Computed values

Calculations on an N atom (in C8H24MoN4; bonded to 2 C and Mo, and to Si of the surface) of reacted Mo(NMe2)4 (inserted into a surface Si-O bond) on F-terminated amorphous SiO2 (4.1 F nm⁻²) (θ = 0.69 nm⁻²) with PBEsol ΔSCF on r2SCAN+rVV10 geometries (remark: its lab check passed, but had no case like this; one small patch, and a learned potential made the glass; the surface is metastable, as it has a lower form; other products may be lower) yield a core-level N 1s binding energy (from the vacuum level of the adsorbate-free surface, calibrated to one measured line) of 405.12 eV.

Calculations on F on O's site next to Sc on Hf's site in HfZrO4 in Pc (polar orthorhombic phase, Hf and Zr in alternate (001) planes, charge +1, spin 1/2, on the O site with 2 Hf and 1 Zr at a mean 2.11 Å, about C1 symmetry, nucleus: F with 1 Sc at 2.15 Å, 1 Hf at 2.26 Å and 1 Zr at 2.27 Å, part of the defect, 2.95 Å from the atom with the most spin) with PBEsol on HSE06 geometries (remark: a lower, rearranged state exists) yield a net spin on the atom (in its Voronoi cell) of 0.000 electrons.

With r2SCAN meta-GGA, we obtain for a W-on-Hf substitution complexed with an O-site vacancy in baddeleyite-type HfO2 (oxygen site having 3 hafnium neighbours, mean distance 2.08 Å, excess of spin-up over spin-down worth 2 μB at charge 0 and 3 μB at charge -1, charge 0 relaxed to a metastable form) a mass-weighted displacement ΔQ between the charge states (0/-1) of 2.14 amu^½ Å and a largest displacement of an atom between the charge states (0/-1) of 0.15 Å.

Calculations on W on Si's site in 3C-SiC in F-43m (charge +1, 1 unpaired electron, no free-carrier scattering, 1e20 defects/cm³) with HSE06 (partly with r2SCAN force constants) + T-matrix and Boltzmann transport (remark: the same calculation in r2SCAN missed its lab check on dopants that give free carriers; leaves out scattering by the defect's spin or reorientation; from a small supercell, whose images affect the defect strongly; the force constants are rough) yield a mean phonon-defect scattering rate from the mass change alone (2 THz) of 3.2 ns⁻¹, a mean phonon-defect scattering rate from the mass change alone (3 THz) of 39 ns⁻¹, a mean phonon-defect scattering rate from the mass change alone (4 THz) of 600 ns⁻¹, a mean phonon-defect scattering rate from the mass change alone (6 THz) of 140 ns⁻¹, a mean phonon-defect scattering rate from the mass change alone (8 THz) of 66 ns⁻¹ and a mean phonon-defect scattering rate from the mass change alone (12 THz) of 63 ns⁻¹.

With optB88-vdW//rev-vdW-DF2, we obtain for the reaction Ti(CH3)2Cp2* + H* → Ti(CH3)Cp2* + CH4* on Si/Ti-terminated Ti5Si3(0001) (remark: the same calculation in rev-vdW-DF2 missed its lab check; the program warned about an electronic state) an activation barrier from the separately adsorbed reactants of 2.29 eV.

Calculations on the reaction OMe* → H2C=O* + H* (ligand's decomposition on a metal; following MeOH → OMe* + H) on pristine Rh(111) surface (0.99 nm² slab cell) with transition-state theory on r2SCAN+rVV10 (remark: r2SCAN+rVV10's magnetism here may be an artefact) yield a log10 of the rate constant of crossing the barrier in s⁻¹ (100 °C) of 6.7, a log10 of the rate constant of crossing the barrier in s⁻¹ (200 °C) of 8.0, a log10 of the rate constant of crossing the barrier in s⁻¹ (300 °C) of 8.8 and a log10 of the rate constant of crossing the barrier in s⁻¹ (400 °C) of 9.4.

With rev-vdW-DF2, we obtain for B in a subsurface interstice of ferromagnetic Ni(100) (1.8 B atoms/nm², lowest-energy site 2.15–4.3 Å below the surface) (remark: this method missed its lab check on pure metals) an absorption energy (B taken from gaseous BH3 minus 3/2 H2, negative if exothermic) of -0.94 eV and an energy relative to B on the surface of 0.84 eV.

With a mean-field microkinetic model on optB88-vdW//rev-vdW-DF2 (worse than guessing on published processes), we obtain for MoCl4-then-Si2H6 thermal ALD of MoSi2 on Mo/Si-terminated tetragonal MoSi2 (110) (doses: 10 Pa for 2 s then 100 Pa for 10 s, with 5 s purges) (remark: this model missed its lab check; self-limited growth) a net Mo growth per cycle (200 °C) of 1.4 atoms/nm² and a net Si growth per cycle (200 °C) of 2.9 atoms/nm².

Calculations on a Cl atom (bonded to Cl) of intact adsorbed Cl2 on clean (110) surface of GaAs (θ = 0.74 nm⁻²) with r2SCAN ΔSCF on r2SCAN+rVV10 geometries (remark: its lab check passed, but had no case like this; at best metastable, as a reacted form is lower; less sure, as electrons probably drifted into a level that the hole pulls down) yield a core-level Cl 2p3/2 binding energy (from the vacuum level of the adsorbate-free surface, calibrated to one measured line) of 201.54 eV.

With rev-vdW-DF2, we obtain for Si2H6(ads) on Cl-precovered Mo(321) with an Cl areal density of 7.2 × 10^14 cm⁻² (simulation cell of 1.11 nm² in the surface plane) (remark: the layer rearranges into a higher form than its reference, and a lower one may exist; an adsorbed state may be short-lived; it may split as it lands) a shortest bond from adsorbate Si to surface Mo of 2.54 Å, a shortest bond from adsorbate H to surface Mo of 1.83 Å, a longest Si-H bond length within the adsorbate of 1.73 Å and a Si-Si bond length within the adsorbate of 2.43 Å.

Calculations on the surface step H2* → 2 H* over mixed Al/Sc-terminated Al3Sc(111) carrying 6.0 I per nm² (simulation cell of 1.16 nm² in the surface plane) with rev-vdW-DF2 yield a H-H distance in the transition state (breaking bond) of 1.01 Å, a magnitude of the transition state's imaginary frequency (rigid slab) of 767 cm-1, a net Bader charge on the adsorbate in the transition state of -0.63 e and a zero-point correction to the forward barrier of -0.01 eV.

With r2SCAN meta-GGA, we obtain for an O atom (bonded to 4 In; to 3 In without the defect; 3.42 Å from the defect) at an O vacancy (charge +2; the missing O was bonded to 3 In and 1 Ga; nearest metals In at 2.4 Å, In at 2.4 Å, Ga at 2.5 Å, In at 2.6 Å and Ga at 3.1 Å) in amorphous indium gallium oxide with an atomic In:Ga ratio of 1:1 (remark: not checked against measurements; a learned potential made the glass; includes a lasting rearrangement of the glass; without the cell's charged background, about 0.2 eV higher per unit of positive charge; with the core hole its sign may differ) an initial-state O 1s binding-energy shift (relative to its element's mean in the defect-free film) of 0.01 eV and an initial-state O 1s binding-energy shift (relative to the same atom without the defect) of 0.04 eV.

Calculations on Hf_Al point defect close to the interface of amorphous HfO2 on amorphous Al2O3 (0.4 Å from interface 1 in a-Al2O3, coordinated by 5 O) with HSE06 hybrid DFT (remark: one site in one model; this method missed its lab check) yield an isotropic Hf-177 hyperfine coupling of the atom with the most spin (charge state 0) of 313.9 MHz.

Calculations on a Ga atom (bonded to 5 O; 3.73 Å from the defect) at interstitial H (charge -1; as H on metal; nearest metals Zn at 1.6 Å, Ga at 2.9 Å, Zn at 3.0 Å, Zn at 3.2 Å and Ga at 3.4 Å) in amorphous Ga-Zn oxide (Ga:Zn = 1:2) with r2SCAN meta-GGA (remark: not checked against measurements; a learned potential made the glass; usually not the lowest form at this charge; without the cell's charged background, about 0.2 eV higher per unit of positive charge; with the core hole its sign may differ) yield an initial-state Ga 1s binding-energy shift (relative to its element's mean in the defect-free film) of 0.23 eV and an initial-state Ga 1s binding-energy shift (relative to the same atom without the defect) of -0.20 eV.

Calculations on the reaction Si2Cl6* → SiCl2SiCl3* + Cl* on Ni-terminated δ-Ni2Si(100) (axes b < a < c) precovered with 3.8 Cl per nm² (1.05 nm² cell) with rev-vdW-DF2 (remark: the layer rearranges into a higher form than its reference, and a lower one may exist; DFT didn't follow the whole path) yield a Cl-Si distance in the transition state (breaking bond) of 2.17 Å, a magnitude of the transition state's imaginary frequency (rigid slab) of 89 cm-1, a net Bader charge on the adsorbate in the transition state of -0.15 e and a zero-point correction to the forward barrier of -0.01 eV.

With r2SCAN+rVV10, we obtain for the reaction OH* → O* + H* (decomposition of an adsorbed fragment; the group's H moves to a surface N atom that is three or more bonds from its site, and its O atom bonds to a surface In atom that is two bonds from its site) at two bonded surface atoms (In-OH and N-H) on otherwise bare InN(10-10) (1.61 nm² slab cell) (remark: this method missed its lab check on barriers) an activation barrier of 0.96 eV and a reverse barrier of 0.72 eV.

With RPBE//rev-vdW-DF2, we obtain for CoI2 adsorbed on the Co/Si termination of CoSi2(110) (remark: the same calculation in rev-vdW-DF2 missed its lab check on binding energies) a harmonic free energy of adsorption at 10 Pa (200 °C) of -1.20 eV, a harmonic free energy of adsorption at 10 Pa (300 °C) of -0.92 eV and a harmonic free energy of adsorption at 10 Pa (400 °C) of -0.64 eV.

Calculations on a S-on-O substitution complexed with a S-on-O substitution in zincite (ZnO) (charge +1, spin 1/2, about Cs symmetry, nucleus: Zn with 2 O at 1.89 Å and 2 S at 2.27 Å, 2.27 Å from the atom with the most spin) with r2SCAN on HSE06 geometries (remark: this charge is never the stable one; the sign means little, as η is near 1) yield a quadrupole coupling eQVzz/h of ⁶⁷Zn of -31.4 MHz.

Calculations on the reaction Ti(CH3)Cp2* → TiCp2* + CH3* on N/Ti-terminated TiN(100) with r2SCAN+rVV10//rev-vdW-DF2 (remark: this method puts whole depositions too far uphill) yield a reaction energy (each species adsorbed separately) of 0.70 eV.

Calculations on interstitial chlorine in amorphous indium gallium zinc oxide (In:Ga:Zn = 2:1:1) (mean of the values at the individual sites) with HSE06 hybrid DFT (remark: a learned potential made the glass; not checked against measurements; a lower hop is often missed; one hop doesn't show how mobile it is; the sites that gave a value needn't be typical) yield a lowest single-hop barrier (charge -1, Cl moves to another place) of 1.64 eV.

With r2SCAN with semicore states, we obtain for an O atom (bonded to 1 In and 3 Zn at 1.93 to 2.21 Å) in amorphous phase of In-Ga-Zn-O with 2:1:2 cation stoichiometry (quenched sample no. 5, free of defects) (remark: such values missed their lab check; a learned potential made the glass) a quadrupole coupling C_Q of ¹⁷O of 1.70 MHz.

With r2SCAN+rVV10 on r2SCAN geometries, we obtain for indium interstitial in amorphous LaAlO3 (charge state +1, EF at midgap, averaged over the lowest-energy site of each cell) (remark: not checked against measurements; a learned potential made the glass) a solution energy (against bulk In) of 0.78 eV and a solution energy (against a free In atom) of -1.86 eV.

Calculations on amorphous Co35Mo65 (melt-quenched, begun with parallel moments) with LDA on PBEsol geometries (remark: a learned potential made the glass) yield a mean size of an atom's magnetic moment of 0.00 μB and a largest size of an atom's magnetic moment of 0.06 μB.

Calculations on a wurtzite-structured Al0.86B0.14N(0001) thin film with nitrogen-terminated MoN(0001) top and bottom electrodes shorted together (8-cation-plane alloy film, zigzag-chain minority-cation order, NiAs-type MoN strained to match, abrupt contacts, single-domain state) with r2SCAN+rVV10 (remark: not checked against measurements; the electrode is strained by up to 6.4%; an electrode reconstructed) yield an out-of-plane polarization in the film's middle as a share of the bulk's of 97 %.